Calculated properties

Formula  Symmetry  Method  Lightness (L*)  a*  CIELAB b*  Chroma C*
D022 VNi$_{3}$  -  DFT-r2SCAN  88  -2  -1  2
HfSbAs  P4/nmm  DFT-r2SCAN  79  0.00  6  6
MgPd$_{9}$Cu$_{2}$  P4/mmm  DFT-r2SCAN  85  1  3  3
Y$_{6}$AuSe$_{3}$S$_{2}$  C2/m  DFT-r2SCAN  73  2  20  20
CsTl6Bi2  P4/mmm  r²SCAN+rVV10  82  -1  -1  2
SrPd$_{4}$Si  Pmma  DFT-r2SCAN  80  -1  5  5
Sc$_{3}$Pd$_{2}$In  P4/mmm  DFT-r2SCAN  74  0.00  17  17
YMg$_{2}$Rh$_{4}$Sn  R$\bar{3}$m  DFT-r2SCAN  77  -3  4  5